{"formula": "the reaction AlHF* → AlF* + H* on Al-terminated D023-ZrAl3(110)", "xc": "harmonic transition-state theory on rev-vdW-DF2", "remark": "this method missed its lab check on barriers", "log10 k_f(200 °C) in s⁻¹": 10.2, "log10 k_f(300 °C) in s⁻¹": 10.8, "log10 k_f(400 °C) in s⁻¹": 11.3, "log10 of the site-normalized backward rate constant in s⁻¹ at unit coverages, 300 °C": 12.1}
{"formula": "Ga-substituted ZnTe (F-43m, 1.56% Ga occupancy on the Zn site, 2.8×10²⁰ cm⁻³)", "case": "neutral dopant repeated periodically, cell clamped at the dopant-free r2SCAN+rVV10 lattice, SO coupling ignored", "xc": "TASK on r2SCAN geometries", "remark": "not checked against measurements", "energy shift of the lowest minority-spin split CBM level relative to the undoped host [eV]": -0.416, "spectral weight of the lowest minority-spin CBM-derived level [%]": 16, "ΔE_CBM (doped − undoped, 2nd-lowest sublevel, minority spin) [eV]": 0.037, "2nd-lowest E_c sublevel spectral weight (minority spin) [%]": 81}
{"formula": "gallium(III) nitride", "case": "Agᵢ, charge +2, spin 1/2, about Cs symmetry, nucleus: N with 3 Ga at 1.90 to 2.01 Å and 1 Ag at 2.07 Å, with the most spin", "xc": "PBEsol on HSE06 geometries", "isotropic hyperfine parameter A_iso of ¹⁴N [MHz]": 16.2, "¹⁴N anisotropic hyperfine constant b (A∥ = a + 2b) [MHz]": 20.0, "¹⁴N nuclear quadrupole coupling constant [MHz]": 2.65, "local spin population from Voronoi analysis [electrons]": 0.418}
{"formula": "amorphous HfO₂ with an unpassivated surface", "case": "etch step *HfBr + HBr(g) → *HfBr-Br + H (on 1 O) (HBr splitting its H-Br bond; once the site has reacted with 1 HBr), simulation cell with a 1.19 nm² cross-section parallel to the surface", "xc": "HSE06-D3(BJ)//r2SCAN+rVV10", "remark": "not checked against measurements; one patch of a glass that a learned potential made; other bonds change too", "relative energy of the most energetically favourable product found for the same dissociation (separated reactants taken as zero, bonding possibly unlike that in the equation) [eV]": -0.63}
{"formula": "H/Si(111) (H-capped everywhere but the reacting site)", "case": "band of the bend of SiH bonded to three Si (4 modes per cell) beside the reacting site before the step SiHCl3(g) → SiHCl2* + Cl* (at two neighbouring top atoms (bare Si and bare Si)), cell covering 1.2 square nanometres", "xc": "r2SCAN+rVV10", "intensity-weighted mean harmonic frequency [cm^-1]": 629, "harmonic wavenumber after deuteration (H → D) [cm^-1]": 469}
{"formula": "(100)-(2×1) Si₀.₅Ge₀.₅ with one F on each dimer atom", "case": "etch step (*Ge)GeF3 → *GeF + GeF2(g) (GeF2 leaving; once the site has reacted with 2 F2), simulation cell with a 1.22 nm² cross-section parallel to the surface", "xc": "RPBE//r2SCAN+rVV10", "remark": "r2SCAN+rVV10 missed its lab check on barriers; one random arrangement of the alloy; other bonds change too", "E_a [eV]": 0.80, "reverse barrier from an intermediate [eV]": 0.66, "effective activation energy E_a,eff (largest uphill climb from any state to a later one, desorption included) [eV]": 0.80}
{"formula": "InGaZnO₄ (amorphous, low density, 5.24 g/cm³)", "case": "In atom (bonded to 5 O; 3.94 Å from the defect) at an O vacancy with one H 2.4 Å away (charge -1; as H on metal; the missing O was bonded to 1 Ga and 2 Zn; the metals nearest to the vacant site are Zn at 1.5 Å, Ga at 1.6 Å, Zn at 1.6 Å, Zn at 3.5 Å and Ga at 3.6 Å)", "xc": "r2SCAN meta-GGA", "remark": "not checked against measurements; a learned potential made the glass; metals trap two of the electrons, and in HSE06 such forms are almost never as stable as charge +1; without the cell's charged background, about 0.2 eV higher per unit of positive charge; with the core hole its sign may differ", "In 1s binding energy shift without final-state effects, relative to the In average in the defect-free film [eV]": -0.07, "In 1s binding energy shift without final-state effects, relative to the same atom in the absence of the defect [eV]": -0.11}
{"formula": "non-crystalline ZnSnO₃", "case": "reaction Sn-O + NH3 → Sn-NH2 + H-O of one molecule with one Sn-O bond, local environment of one typical 2.04 Å bond: 6 O around the attacked Sn, 2 Sn and 1 Zn around the leaving O, whose remaining bonds make 127° and 128° with that bond", "xc": "transition-state theory on r2SCAN+rVV10", "remark": "not checked against measurements; a learned potential made the glass; other bonds change too; may be several orders of magnitude too high; the search is unsure in glasses with a metal; rough, as the saddle's unstable mode wasn't resolved; includes a lasting rearrangement of the glass; a higher saddle may lie on the way; no tunnelling or back reaction", "lg r at 25 °C (reaction frequency r per bond in s⁻¹, gas uptake equilibrated at 1 bar)": -36.2}
{"formula": "HZO", "sg": "Pc", "case": "Pt_Hf, polar orthorhombic phase, Hf and Zr in alternate (001) planes, charge -1, spin 1/2, about C1 symmetry, nucleus: Zr with 7 O at 2.03 to 2.28 Å, 3.22 Å from the atom with the most spin", "xc": "HSE06 hybrid DFT", "remark": "not checked against measurements", "⁹¹Zr nuclear quadrupole coupling constant (NQCC) [MHz]": -32.7, "EFG asymmetry (V_xx − V_yy)/V_zz": 0.76}
{"formula": "normal-density amorphous SiO₂ generated by bond switching", "case": "reaction Si-O + HBr → Si-Br + H-O of one molecule with one Si-O bond, minimum encountered when sampling such bonds", "xc": "PBE0-D3(BJ) on r2SCAN+rVV10 geometries", "remark": "barely checked against measurements; the glass is a bond-switching model; probably about 0.2 eV too low, to judge by coupled cluster on molecules; the attacked bond doesn't fully break", "transition-state energy relative to the gas-phase molecule and pristine glass [eV]": 0.59}
{"formula": "reaction SiHCl₃* → SiCl₃* + H* on Ru/Si-terminated CsCl-type RuSi(110) precovered with 14.4 Si per nm²", "case": "0.97 nm² of surface per periodic cell", "xc": "harmonic transition-state theory on r2SCAN+rVV10//rev-vdW-DF2", "remark": "the same calculation in rev-vdW-DF2 missed its lab check on clean surfaces' barriers", "log10 k_f(200 °C) in s⁻¹": 2.6, "log10 k_f(300 °C) in s⁻¹": 4.2, "log10 k_f(400 °C) in s⁻¹": 5.4, "log10 of the reactive sticking coefficient at 300 °C": -8.4}
{"formula": "aqueous Si-N bond-breaking etch reaction between two HF molecules and the Si(NHSiH₃)(OH)₂-NHSiH₃ cluster model of SiN_x", "case": "3 extra explicit H2O, [preassociated etchant] = 1 M, associative mechanism", "xc": "ωB97M-V/SMD//B3LYP-D4", "remark": "this method missed its lab check; the change with temperature is unreliable; ωB97M-V's Si-N barriers are far below those from measured etch rates", "activation free energy at 80 °C (largest rise from the reactants or any earlier minimum) [kJ mol⁻¹]": 54.2, "log10 of the Eyring rate constant per bond (s⁻¹) at 80 °C and 1 M preassociated etchant": 4.8}
{"formula": "Si vacancy defect near the (001) Si/HfSiO₄ interface", "case": "in Si, 8.6 Å from interface 1 (upper Si(001) face in contact with HfSiO₄), site coordinated by 4 Si", "xc": "HSE06 hybrid DFT", "remark": "one site in one model; this method missed its lab check", "ε(+1/0) − E_VBM, Si [eV]": 0.11, "CTL (+1/0) depth below the Si CBM [eV]": 1.01, "E(+1/0) − E_V, with E_V of amorphous HfSiO₄ [eV]": 2.96, "E_C − E_t (+1/0, a-HfSiO₄) [eV]": 2.94}
{"formula": "Si₃N₄ (amorphous, surface NH₂: 4.3 nm⁻², surface NH: 4.3 nm⁻²)", "case": "band of the symmetric N-H stretch of weakly hydrogen-bonded NH2 bonded to Si (mixed with the symmetric N-H stretch of weakly hydrogen-bonded NH2 bonded to Hf and Si; one mode per cell) at the reacting site after the step N-H* + HfCl4 → N-HfCl3* + HCl, cell covering 1.2 square nanometres", "xc": "rev-vdW-DF2", "remark": "one small patch, and a learned potential made the glass; the product may have lower forms", "mean length of the bonds involved in the stretch [Å]": 1.025}
{"formula": "antipolar orthorhombic (Pbca) Hf0.5Zr0.5O2 with La on 6.25% of the cation sites and W on 3.12% of the cation sites", "case": "stress-free, one quasi-random Zr15Hf14La2WO64 cell", "xc": "r2SCAN meta-GGA", "remark": "not checked against measurements", "min(a_pc, b_pc, c_pc) [Å]": 5.067, "second-longest pseudocubic lattice parameter [Å]": 5.119, "max(a_pc, b_pc, c_pc) [Å]": 5.273}
{"formula": "NH₃-induced splitting of MoO₂(OH)-OMoO₂OH (MoO₃ model cluster) at its Mo–O bond under aqueous conditions", "case": "3 additional explicit waters, etchant concentration 1 mol/L, via initial coordination of the entering group to the metal", "xc": "ωB97M-V/C-PCM//B3LYP-D4", "remark": "this method missed its lab check; the change with temperature is unreliable; B3LYP-D4 and ωB97M-V disagree, so the saddle may be misplaced; the metal has fewer neighbors than in many solids, so may react far more easily than its film; the metal may hold too few waters; ωB97M-V's barriers on metals are below measured ones; forms with a further bridge, which can be much lower, were left out", "base-10 logarithm of the per-bond Eyring rate in s⁻¹ at 80 °C and an etchant concentration of 1 mol L⁻¹": 4.6}
{"formula": "fluorinated wurtzite ZnO(10-10), with 11.9 F per nm²", "case": "surface O atom (bonded to 3 Zn, and to Xe of the adsorbate; 1.4 Å below the adsorbate-free surface's top heavy atom) beside reacted XeF2 (split into FXe (on O) and F (on Zn)), coverage 0.75 per nm²", "xc": "r2SCAN+rVV10", "remark": "the surface is metastable, as it has a lower form; other products may be lower", "shortest O-Zn bond distance [Å]": 1.95, "length of the longest oxygen–zinc bond [Å]": 2.25, "interatomic distance of the O-Xe bond (substrate to adsorbate) [Å]": 2.15}
{"formula": "OH + H on Ge(100)-(2×1), one each per dimer, OH same-side along the row", "case": "recoil ejection of H from the surface, H recoil perpendicular to and away from the surface, site 0.66 Å below the outermost atom, 1 H–Ge surface bond, cell area 1.28 nm², 0 K", "xc": "r2SCAN molecular dynamics", "remark": "not checked against measurements", "estimated outward kinetic energy E_k retained by the hydrogen atom after ejection by a recoil of 3.303 eV [eV]": 0.08, "estimated outward kinetic energy E_k retained by the hydrogen atom after ejection by a recoil of 4.707 eV [eV]": 1.52}
{"formula": "thermal ALD of Al3Ti on Al-terminated Al3Ti(110) from Ti(CH3)2Cp2, then AlH(CH3)2", "case": "doses: 10 Pa for 2 s then 100 Pa for 10 s, with 5 s purges", "xc": "a mean-field microkinetic model on optB88-vdW//rev-vdW-DF2 (worse than guessing on published processes)", "remark": "this model missed its lab check; the model has no sink for the precursor's carbon, so any that stays limits growth; the cycles deposit an excess of the co-reactant's metal, with solid C favoured; the co-reactant alone keeps depositing its own metal", "net Al GPC at 100 °C [atoms/nm²]": 67, "net Ti GPC at 100 °C [atoms/nm²]": 0.00, "net Al GPC at 400 °C [atoms/nm²]": 5000}
{"formula": "adsorbate-free RuAl(110)", "case": "ordered monolayer of the thiol C6H5F9S (R-SH → RS* + ½ H2, R = 1H,1H,2H,2H-perfluorohexyl)", "xc": "r2SCAN+rVV10 on rev-vdW-DF2 geometries", "remark": "this kind of calculation missed its lab check; r2SCAN+rVV10's magnetism here may be an artefact", "surface coverage that minimizes the energy per molecule (out of 2.28, 2.66 and 3.19) [molecules/nm²]": 3.19}
{"formula": "the transition state of the gas-phase ligand exchange NbI5 + SiH2Cl2 → NbHI4 + SiHCl2I", "case": "singlet path", "xc": "ωB97X-D3(BJ)", "magnitude of ν_imag [cm^-1]": 50, "Nb–Si bond length (additional bond between the reactants) [Å]": 3.27, "Mayer bond order for the additional inter-reactant Nb-Si bond": 0.22, "Hirshfeld group charge Q of the atoms originating from the first reactant [e]": 0.16}
{"formula": "amorphous In-Zn oxide (In:Zn = 1:1)", "case": "In atom (with a share of the trapped electrons; neighbours O at 2.08, 2.09 and 2.10 Å; nearest metal Zn at 2.60 Å; 1.22 Å from the defect) at an O vacancy (charge 0; the missing O was bonded to 1 In and 2 Zn; nearest metals In at 1.2 Å, Zn at 1.8 Å, Zn at 1.8 Å, In at 3.4 Å and Zn at 3.5 Å)", "xc": "LAK ΔSCF on r2SCAN geometries", "remark": "not checked against measurements; a learned potential made the glass", "XPS chemical shift ΔE_b of the In 3d level relative to its mean in the defect-free film [eV]": -0.28}
{"formula": "MgZnO₂", "sg": "Pmc2₁", "case": "Cuᵢ, atomically ordered alloy, growth limit most favourable to defect formation, copper chemical potential of 0 eV measured from the element", "xc": "r2SCAN with HSE06 band edges + a hydrogenic model with r2SCAN's band mass", "remark": "a lower state may be missing; not checked against measurements", "energy of formation for net charge 0 with the electron chemical potential at the VBM [eV]": 3.98}
{"formula": "non-crystalline MgSiO₃", "case": "reaction Si-O + HCl → Si-Cl + H-O of one molecule with one Si-O bond, local environment of one typical 1.73 Å bond: 4 O around the attacked Si, 2 Si and 1 Mg around the leaving O, whose remaining bonds make 120° and 132° with that bond", "xc": "r2SCAN+rVV10", "remark": "this method missed its lab check on reaction energies; a learned potential made the glass; other bonds change too; the search is unsure in glasses with a metal; the molecule falls apart with no barrier", "product-state energy with the free molecule plus empty glass as the zero of energy (negative = more stable) [eV]": 0.82}
{"formula": "dissociation of adsorbed CCCHCHCO into adsorbed CCHCHCC and O on Rh(100)", "xc": "rev-vdW-DF2", "carbon-oxygen distance in the activated complex (bond being broken) [Å]": 2.09, "ν_imag of the transition state (magnitude, slab frozen) [cm^-1]": 344, "q_ads(TS), net Bader charge [e]": -1.28, "ΔZPE‡ (forward) [eV]": -0.05}
{"formula": "conversion of HF and Hf(OH)₃(OHfF₃) to HfF₄ and Hf(OH)₄ in an aqueous medium", "case": "undissociated solutes at 1 mol L⁻¹ in pure water, no explicit solvent molecules", "xc": "DLPNO-CCSD(T)/CBS//B3LYP-D4 plus ωB97M-V/SMD solvation", "remark": "checked against only a few measurements; the continuum hydrates HF too weakly", "reaction free energy at 25 °C [kJ mol⁻¹]": -25.4}
{"formula": "CH₃OH* → CH₃O* + H*, Ru(10-15), 2.4 Me-amd nm⁻² precoverage", "case": "1.69 nm² cell, Me-amd: N,N'-dimethylacetamidinate", "xc": "RPBE//rev-vdW-DF2", "remark": "the reactant is unbound in this method, so this means little", "barrier height from the adsorbed reactant to the transition state [eV]": 0.71}
{"formula": "4H-SiC", "sg": "P63mc", "case": "Ag on Si's site, 4H polytype, charge -1, spin 1, on the hexagonal site of Si, about C3v symmetry, nucleus: C with 3 Si at 1.80 to 1.81 Å and 1 Ag at 2.13 Å, 3.53 Å from the atom with the most spin", "xc": "DD-PBE0 on HSE06 geometries", "isotropic ¹³C hyperfine coupling constant [MHz]": -3.32, "dipolar part of the ¹³C hyperfine interaction, (A∥ − A_iso)/2 [MHz]": -0.72, "local spin population from Voronoi analysis [electrons]": 0.023}
{"formula": "SiH(OSiH₃)(SiH₃)-SiH₃ as a cluster model of native oxide on Si, Si-Si bond oxidized by H₂O₂(aq) with HCl(aq)", "case": "+3 explicit H2O, [preassociated etchant] = 1 M, one-step oxidation", "xc": "r2SCAN-D4/SMD//B3LYP-D4", "remark": "this method missed its lab check", "complexation free energy at 25 °C (reactant complex minus separated reactants) [kJ mol⁻¹]": 30.6, "activation Gibbs energy ΔG‡ with respect to separated reactants, 2 Si–O bonds forming as Si–Si and O–O bonds break, with 2 H transfers, 25 °C [kJ mol⁻¹]": 80.8, "G_rel of the product complex (25 °C, reference: infinitely separated reactants) [kJ mol⁻¹]": -488.3}
{"formula": "the aqueous cleavage of the Si-Si bond of SiH(SiH3)2-SiH3 (a cluster model of silicon) by OH⁻", "case": "2 further explicit waters, etchant at 1 mol/L, associative path", "xc": "ωB97M-V/SMD//B3LYP-D4", "remark": "this method missed its lab check", "ΔE_elec of the reactant complex vs. separated reactants [kJ mol⁻¹]": -19.8, "electronic energy change from the separated reactants to the first transition state (forming the Si-O bond) [kJ mol⁻¹]": -20.4, "relative electronic energy of the first intermediate (adduct, separated reactants = 0) [kJ mol⁻¹]": -35.1, "electronic energy of the second transition state (Si–Si bond breaking) with respect to the isolated reactants [kJ mol⁻¹]": -1.2, "ΔE_el(separated reactants → IM2, bond broken and new group on the central atom) [kJ mol⁻¹]": -20.9, "third-step (H transfer) transition-state electronic energy relative to the reactants at infinite separation [kJ mol⁻¹]": -8.7}
{"formula": "interface model of orthorhombic Hf₀.₅Zr₀.₅O₂(100) on a-SiO₂", "case": "Hf atom (bonded to 6 O at 2.02 to 2.16 Å; 2.3 Å from the defect's centre; 6.5 Å into the orthorhombic Hf0.5Zr0.5O2 from the interface) at an O vacancy (charge +2; 5.9 Å into the orthorhombic Hf0.5Zr0.5O2 from the interface) in a stack", "xc": "HSE06 hybrid DFT", "remark": "one small model of the interface; the alloy is an ordered stand-in", "ground-state intrinsic atomic orbital charge q_IAO of Hf [e]": 1.53}
{"formula": "aqueous oxidation of the Ge-Ge bond of Ge(OH)2-Ge on an edge of a ten-atom cage cut from germanium and capped with H, as on a (100) face (a cluster model of germanium) by H2O2", "case": "3 extra explicit waters, c(etchant) = 1 mol/L, oxidation in one step", "xc": "ωB97M-V/C-PCM//B3LYP-D4", "remark": "this method missed its lab check", "complexation free energy at 25 °C (reactant complex minus separated reactants) [kJ mol⁻¹]": 23.5, "ΔG‡ (separated-reactant reference), 2 Ge-O bonds form while Ge-Ge and O-O break, 25 °C [kJ mol⁻¹]": 127.7, "G_rel of the product complex (25 °C, reference: infinitely separated reactants) [kJ mol⁻¹]": -330.6}